r2SCAN+U run on Mn2OF3 in Amm2, no. 38 finished: ρλ figure of merit along the worst transport axis = 330 ×10⁻¹⁶ Ω m², charge-current spin polarization P_j = 100 %
DFT (r2SCAN) run on Fe2GaAl in I4/mmm finished: ρλ figure of merit along the worst transport axis = 20.9 ×10⁻¹⁶ Ω m²
DFT (r2SCAN) run on BaNi3 in P6_3/mmc, no. 194 finished: ρλ figure of merit along the worst transport axis = 149 ×10⁻¹⁶ Ω m²
r2SCAN+rVV10 run on Sr2RhPt3Bi4 in P-4m2, no. 115 finished: ρλ figure of merit along the worst transport axis = 56.4 ×10⁻¹⁶ Ω m²
DFT (r2SCAN) run on YRu3B2 in P6/mmm, no. 191 finished: ρλ figure of merit along the worst transport axis = 13.2 ×10⁻¹⁶ Ω m²
DFT (r2SCAN) run on Y2ScAg in Imm2 finished: ρλ figure of merit along the worst transport axis = 21.8 ×10⁻¹⁶ Ω m²
DFT (r2SCAN) run on CrPd2Pt in I-4m2, no. 119 finished: ρλ figure of merit along the worst transport axis = 16.5 ×10⁻¹⁶ Ω m²
DFT (r2SCAN) run on EuZn2P2 in P-3m1 finished: ρλ figure of merit along the worst transport axis = 338 ×10⁻¹⁶ Ω m², charge-current spin polarization P_j = 100 %